Simulation summary

Calculations on the (0001) surface of Zr2TiPb2C2 in R-3m (sites: 1) with RPA, on RPBE's structures yield an adsorption energy of OH in the RPA of 0.63 eV. Calculations on the (0 0 1) facet of NiRhBi$_{4}$ in P2$_{1}$/c with RPA, on RPBE's structures yield an adsorption energy of OH in the RPA of 0.53 eV, an adsorption energy of O in the RPA of 1.24 eV and an adsorption energy of O less that of OH in the RPA of 0.71 eV. With RPA, on RPBE's structures, we obtain for the (001) surface of Pd3S in Cmcm an adsorption energy of OH in the RPA of -0.03 eV. Calculations on the (0001) surface of Pd2SbTe2 in P63/mmc (sites: 1) with RPA, on RPBE's structures yield an adsorption energy of OH in the RPA of 1.25 eV. Calculations on the (0001) facet of Zr$_{2}$Cu$_{2}$As$_{3}$ in R$\bar{3}$m (sites: 1) with RPA, on RPBE's structures yield an adsorption energy of OH in the RPA of 1.07 eV.